Within r2SCAN on HSE06 geometries, Zn on Si's site next to interstitial Cr in diamond cubic Si [Fd-3m] (charge +1, spin 3/2, about C3v symmetry, nucleus: Zn with 4 Si at 2.28 to 2.55 Å and 1 Cr at 2.45 Å, part of the defect, 2.45 Å from the atom with the most spin) (remark: may be spin-contaminated) is found to have a ⁶⁷Zn electric quadrupole coupling e²qQ/h of -49.6 MHz and a N↑ − N↓ in the atom's Voronoi cell of -0.108 electrons.